DFT-HSE06 run on monoclinic HfO₂ (P2₁/c), Ba-for-Hf substitution adjacent to a Ti-for-Hf substitution (remark: the host may rearrange around Ba_Hf–Ti_Hf(0); shallow levels aren't counted) finished: highest stable charge state q_max = 0 e